Simulation summary

Formula, Space group, Case, Functional, Remark, Result
Ta2Co, "I4/mcm, no. 140", "Ta-site Pb (Pb_Ta), Pb doping level: 6.25%", vdW-DF3-opt2, -, density of electronic states g(E) within roughly 0.4 eV on either side of the Fermi level 0.951 states/eV per atom
bcc Au, -, "Zr substitutional (Zr_Au), substitution level 1/32", r²SCAN+D3(BJ)-ATM, -, density of electronic states g(E) within roughly 0.4 eV on either side of the Fermi level 0.269 states/eV per atom
Ga4TeSe3, "Pmn2_1, no. 31", "Te-site Bi (Bi_Te), substitution level 1/4", r²SCAN+D3(BJ), -, a-axis lattice constant 3.795 Å; lattice constant b 16.58 Å; lattice parameter c 6.678 Å; average nearest-neighbor distance at the 3-coordinate dopant site 2.721 Å; change in cell volume per atom -0.201 %
BaN3Cl(010) surface, "P2_1/m, no. 11", film 8.9 angstroms in thickness, r2SCAN, -, electron affinity (EA) 1.37 eV
antiferroelectric NaCN(001) surface, -, film 19.4 angstroms in thickness, r2SCAN, -, calculated energy gap 4.89 eV
BaSrTe2, "R-3m, no. 166", "neutral Te vacancy (V_Te), 28-atom simulation cell, with respect to the elemental phases", r2SCAN, doubtful, E_form 4.63 eV
Cd3ZnS2Te2, "P3m1, no. 156", "neutral Cd antisite on the Te site (Cd_Te) (next to 4 Cd), 32-atom simulation cell", r2SCAN, -, calculated maximum bandgap in the neighbourhood of the Fermi energy 0.603 eV; calculated highest occupied to lowest unoccupied eigenvalue gap 0.000 eV
SrLaGaO4(100) surface, "I4mm, no. 107", film 7.7 angstroms in thickness, SevenNet-l3i5 (machine-learned potential), -, surface energy σ 0.86 J m⁻²
SnPtS2Se2, Cm, -, r²SCAN+D3(BJ), -, directionally averaged hole effective mass (harmonic mean) 0.470 m0
V3Al, "Pm-3n, no. 223", "Al-site In (In_Al), substitution level 1/8", rMS-RPBEl, -, density of electronic states g(E) within roughly 0.4 eV on either side of the Fermi level 1.391 states/eV per atom
TiNiSnS3, P21/m, "sheet, 2 layers", rVV10, -, cleaving energy 0.77 J m⁻²
MgGa5, "C2/m, no. 12", -, MACE-MPA-0 (machine-learned potential), -, E_form -0.06 eV per atom
Co2SnGe(001) surface, "P2_1/c, no. 14", film 5.4 angstroms in thickness, HSE06, doubtful: it includes the strain energy of another functional's geometry, surface energy σ 0.61 J m⁻²
NiAl12(001) surface, "Im-3, no. 204", film 7.5 angstroms in thickness, MACE-MPA-0 (machine-learned potential), -, surface energy σ 0.90 J m⁻²
Cs4HgP2(11-20) surface, "R-3m, no. 166", film 15.3 angstroms in thickness, HSE06, -, calculated energy gap 0.92 eV
Al5P2As2Sb, R3m, "(11-20) surface, 6.0 Å film", PBEsol, doubtful, work function 5.15 eV